First-principles data

PBEsol, harmonic predicts that NaLa2FeO6 [R-3] has a top of the phonon spectrum by PBEsol of 686 cm⁻¹, a most imaginary phonon (negative, or 0 if there is none) by PBEsol of 0 cm⁻¹ and a lowest optical phonon at Γ (negative if imaginary) by PBEsol of 84 cm⁻¹. DD-r2SCANH gives vacancy-ordered double perovskite K2TiCl6 [Fm-3m] an excess of the least direct gap over the band gap by DD-r2SCANH of 0.01 eV. r2SCAN+rVV10 gives K5AuP2 [P63/mmc] a density of 2.98 g/cm³, an energy above competing phases of -20 meV/atom and a cohesive energy of 2.43 eV/atom. r²SCAN predicts that Na5AgGe2S7 [C2/c] (remark: without LO-TO splitting) has a highest zone-center phonon of 416 cm-1. r2SCAN+U gives CuNiV2O6 [P1] a volume of 9.9 Å³/atom. r²SCAN predicts that PbAlF5 [P21/m] has a volume of 12.9 Å³/atom. r2SCAN+rVV10 predicts that NaCu2S2 [P-3m1] has a width of the clear window above the lowest plasmon of 0.18 eV, a width of the hyperbolic range of photon energy of 0.55 eV, a chroma C* of 2, a redness a* of 2, a yellowness b* of 0.00 and a least plasma energy over polarisations of 1.56 eV. r2SCAN+U gives K2NiF5 [P21/c] a formation energy of -2.55 eV/atom. G0W0 from r2SCAN (with r2SCAN's spin-orbit coupling added) gives normal spinel MgIn2S4 a calculated least direct gap by G0W0 with spin-orbit coupling of 3.17 eV and a calculated excess of the least direct gap over the band gap by G0W0 with spin-orbit coupling of 0.00 eV. r2SCAN+rVV10, harmonic predicts that GeIr2Se2S [P21] (element: Ge) has a lowest optical phonon at Γ (negative if imaginary) by r2SCAN of 117 cm⁻¹, a highest phonon at Γ without the LO shift by r2SCAN of 359 cm⁻¹, a lowest phonon among the waves that double the cell (negative if imaginary) by r2SCAN of 75 cm⁻¹, a most imaginary phonon (negative, or 0 if there is none) by r2SCAN of 0 cm⁻¹, a top of the phonon spectrum by r2SCAN of 366 cm⁻¹ and a mean phonon frequency by r2SCAN of 215 cm⁻¹. r2SCAN+rVV10 predicts that LaPtGe [I41md] has a volume of 22.8 Å³/atom. GGA-PBEsol gives LuTaC2 [R-3m] a resistivity at 300 K of 20.7 μΩ cm.